Computed values

Crystal	Theory	Remark	Binding energy (neutral defects, > 0 is attractive) [eV]
P_S adjacent to V_S in the same S plane, free-standing 2H-WS<sub>2</sub> single layer	HSE06	not checked against measurements	0.13
free-standing monolayer h-BN hosting Si at one B site beside one missing N atom	HSE06	not checked against measurements	3.65
P_S–V_S complex with the vacancy across the layer in free-standing monolayer 2H-MoS<sub>2</sub>	rev-vdW-DF2	not checked against measurements	0.14
Ta_W with an adjacent Se vacancy in freestanding single-layer 2H-WSe<sub>2</sub>	rev-vdW-DF2	a carrier spreads over the cell; not checked against measurements	0.05
V_Mo substitution paired with a neighbouring Te vacancy in unsupported monolayer 2H-MoTe<sub>2</sub>	rev-vdW-DF2	not checked against measurements	-0.29
H-adatom-decorated W_Mo in isolated 1L 2H-MoSe<sub>2</sub>	rev-vdW-DF2	the same atoms are lower as another defect; not checked against measurements	0.00